DFT results

PBEsol gives tetragonal V2In in I4/mmm (+3% [001] uniaxial strain) a phonon-limited in-plane resistivity ρab at 300 K of 12.19 uOhm cm, a phonon-limited resistivity along the c axis at 300 K of 84.78 uOhm cm, an electron-phonon mass enhancement parameter λ of 0.270 and an electron mean free path at 300 K of 7.292 nm. HSE06 gives Mg3CdO2S2 in C2 a calculated bandgap energy of 2.91 eV. r²SCAN gives PtGe4S2Se3 in R3m (remark: without LO-TO splitting) a highest Γ-point phonon frequency of 236 1/cm. optB88-vdW gives tetragonal LaIrGa3 in I4mm a mean density of states in a window of roughly ±0.2 eV centred on EF of 0.590 states/eV per atom. LDA predicts that tetragonal NiSiP2 in P-4m2 has a bulk modulus of 127 GPa. r²SCAN predicts that triclinic CdHg5S2Se4 in P1 has a lowest optical-branch frequency at the BZ center (negative for an imaginary mode) of 19.15 1/cm. PET-OMat-S (machine-learned potential) predicts that monoclinic Cd2Ge2AsP3 in C2 (+2% [100] uniaxial strain) has a lowest optical-branch frequency at the BZ center (negative for an imaginary mode) of 56.11 1/cm. PBEsol predicts that Sc2InGaN4 in Cmmm (+1.2% biaxial strain in the (100) plane) has a calculated bandgap energy of 0.42 eV. M06-SX gives rhombohedral PbHg4SeTe4 in R3m a calculated bandgap energy of 0.41 eV. PET-OMat-S (machine-learned potential) predicts that tetragonal Mn3Pt2 in P4/mmm (remark: not the ground state) has a lowest optical-branch frequency at the BZ center (negative for an imaginary mode) of 43.05 1/cm. OFR2 gives orthorhombic La2Ta3NbIr4 in C222 a mean density of states in a window of roughly ±0.4 eV centred on EF of 0.612 states/eV per atom and a ΔH_mix relative to LaTa2Ir2 (I4/mmm) and LaNb2Ir2 (I4/mmm) of 0.439 meV per atom. PBEsol+SOC predicts that Mn2GaGe in Fm-3m has a mean density of states in a window of roughly ±0.2 eV centred on EF of 1.092 states/eV per atom, a maximum atom-resolved spin moment of 2.913 μ_B and a maximum on-site orbital magnetic moment (absolute value) of 0.044 μ_B.